According to phonons at Γ and the response to a field (r2SCAN+rVV10), AlSe (space group P63/mmc) has a static permittivity, as AMSET was given it of 7.6 and a polar phonon's effective energy of 43 meV.
At the r²SCAN level, Sc4ZrN4 (space group I4/m) shows a resistivity at 300 K of a square wire 8 nm wide in r2SCAN, with any correction for spin-orbit coupling of 47.7 μΩ cm, a Drude lifetime of the electrons at 300 K in r2SCAN, with any correction for spin-orbit coupling of 16.3 fs, a phonon-limited resistivity at 77 K by Ziman's formula in r2SCAN, with any correction for spin-orbit coupling of 1.32 μΩ cm, a plasma energy in r2SCAN, with any correction for spin-orbit coupling of 3.33 eV, a rise of the phonon-limited resistivity with temperature at 300 K of 0.485 % per K and a ratio of the highest to the lowest resistivity by direction in r2SCAN, with any correction for spin-orbit coupling of 1.65.
At the HSE06, on the structure from r2SCAN+U, of the electrons alone, at long wavelengths level, V₄FeLi₃O₁₂ (space group C2) shows a birefringence of 0.148 and a refractive index of 2.075.
According to r2SCAN, for one domain at 0 K, Ag₃PSe₄ (space group Pmn2₁) has a size of the longitudinal piezoelectric coefficient d along c of 10.4 pC/N.
At the r2SCAN+DMFT at 600 K with a fixed double counting, paramagnetic, with an assumed rate for phonons level, Ga₂Mn₅Si (space group I4/mmm) shows a paramagnet's resistivity at 600 K by DMFT of 152 μΩ cm and a paramagnet's Seebeck coefficient at 600 K by DMFT of 1 μV/K.
At the HSE06, on the structure from r2SCAN+U level, FeMg₂BiO₆ (space group R3) shows an electronic permittivity in HSE06 of 4.77.
When TaSi2 (P6222) is measured, the work function is 4.71 eV (298 K). At the r2SCAN+rVV10 level, a (11-22) slab of C40 tantalum disilicide shows a work function of 4.62 eV.
At the r2SCAN+U level, CrIn₃O₆ (space group R-3) (remark: without scattering by spins) shows a lattice thermal conductivity along a at 300 K by the Boltzmann equation in r2SCAN+U of 14.61 W/(m K), a lattice thermal conductivity along b at 300 K by the Boltzmann equation in r2SCAN+U of 14.61 W/(m K), a lattice thermal conductivity along c at 300 K by the Boltzmann equation in r2SCAN+U of 12.36 W/(m K), a lattice thermal conductivity in its best direction at 300 K by the Boltzmann equation in r2SCAN+U of 14.61 W/(m K) and a mean lattice thermal conductivity with one isotope of each element at 300 K by the Boltzmann equation in r2SCAN+U of 13.87 W/(m K).